Task: estimate the PBEsol result for Ni2AgCu3 [Pm, no. 6] (+2.4% (001) biaxial strain, out-of-plane dimension fixed).
Answer: average nearest-neighbour interatomic distance 2.518 Å, smallest first-neighbour distance of copper 2.483 Å and distance from Cu to its farthest first-shell neighbor 2.715 Å

Q: What does PBEsol give for HfTiAg [I4mm, no. 107] (+1% (100) biaxial strain, out-of-plane dimension fixed)?
A: The average nearest-neighbour interatomic distance is 2.868 Å, the smallest first-neighbour distance of silver is 2.846 Å and the distance from Ag to its farthest first-shell neighbor is 3.101 Å.

Q: What does PBE give for Ga6P4AsSb [Cm, no. 8] (lattice parameters set to In6P4AsSb values)?
A: The average nearest-neighbour interatomic distance is 2.584 Å and the average of the 4 shortest interatomic distances from the Ga site is 2.647 Å.

Task: estimate the r2SCAN result for Ti3Al3C5 [P63/mmc, no. 194] (+2% (0001) biaxial strain, out-of-plane dimension fixed).
Answer: average nearest-neighbour interatomic distance 2.083 Å, smallest first-neighbour distance of aluminum 1.892 Å and distance from Al to its farthest first-shell neighbor 2.041 Å

Q: What does PBE give for Al3N2As [P3m1, no. 156] (lattice parameters set to Al3N2P values)?
A: The average nearest-neighbour interatomic distance is 1.970 Å and the average of the 4 shortest interatomic distances from the As site is 2.346 Å.

Q: What does r2SCAN give for SrPd2Sb2 [I4/mmm] (on the lattice of SrPd2As2)?
A: The average nearest-neighbour interatomic distance is 2.703 Å and the average of the 5 shortest interatomic distances from the Sb site is 2.555 Å.

Task: estimate the PBE+D3(BJ) result for ordered WSe0.25S1.75 [R3m, no. 160] (+1% (0001) biaxial strain, out-of-plane dimension fixed).
Answer: average nearest-neighbour interatomic distance 2.425 Å, smallest first-neighbour distance of tungsten 2.414 Å and distance from W to its farthest first-shell neighbor 2.537 Å

Q: What does PBE give for W2MoO9 [Cmmm, no. 65] (+1.6% axial strain along [001] at fixed cross-section)?
A: The average nearest-neighbour interatomic distance is 1.923 Å, the smallest first-neighbour distance of molybdenum is 1.912 Å and the distance from Mo to its farthest first-shell neighbor is 1.945 Å.

Q: What does PBE give for a freestanding sheet of FeI2 (-1.2% in-plane biaxial strain)?
A: The average nearest-neighbour interatomic distance is 2.818 Å, the distance between the outermost atomic planes is 3.260 Å, the smallest first-neighbour distance of iodine is 2.818 Å and the distance from I to its farthest first-shell neighbor is 2.818 Å.

Task: estimate the PBEsol result for Ga3PAs2 [Imm2, no. 44] (lattice parameters set to In3PAs2 values).
Answer: average nearest-neighbour interatomic distance 2.570 Å and average of the 4 shortest interatomic distances from the Ga site 2.607 Å

Task: estimate the PBEsol result for Li16TaNbP8O [R3, no. 146] (+1.5% (0001) biaxial strain, out-of-plane dimension fixed).
Answer: average nearest-neighbour interatomic distance 2.353 Å, smallest first-neighbour distance of niobium 2.360 Å and distance from Nb to its farthest first-shell neighbor 2.374 Å

Q: What does PBE give for CoNiC2O6 [R-3, no. 148] (+1.6% (10-10) biaxial strain, out-of-plane dimension fixed)?
A: The average nearest-neighbour interatomic distance is 1.464 Å, the smallest first-neighbour distance of nickel is 2.104 Å and the distance from Ni to its farthest first-shell neighbor is 2.135 Å.

Q: What does PBE+D3(BJ) give for ordered In0.25Ga0.75Te [P3m1, no. 156] (lattice parameters set to InGa3Se4 values)?
A: The average nearest-neighbour interatomic distance is 2.534 Å and the average of the 3 shortest interatomic distances from the Te site is 2.627 Å.

Task: estimate the PBEsol result for AgCu3Co2Bi2 [R3m, no. 160] (lattice parameters set to AgCu3Co2Sn2 values).
Answer: average nearest-neighbour interatomic distance 2.555 Å and average first-shell bond length around the Bi site 2.726 Å

Q: What does PBEsol give for a freestanding sheet of Bi3SbSe2Te4 (-0.75% in-plane biaxial strain)?
A: The average nearest-neighbour interatomic distance is 2.956 Å, the distance between the outermost atomic planes is 7.410 Å, the smallest first-neighbour distance of selenium is 2.837 Å and the distance from Se to its farthest first-shell neighbor is 2.866 Å.

Q: What does PBE+D3(BJ) give for Sb2SSeTe [R3m, no. 160] (+1.5% (0001) biaxial strain, out-of-plane dimension fixed)?
A: The average nearest-neighbour interatomic distance is 2.874 Å, the smallest first-neighbour distance of sulfur is 2.728 Å and the distance from S to its farthest first-shell neighbor is 2.728 Å.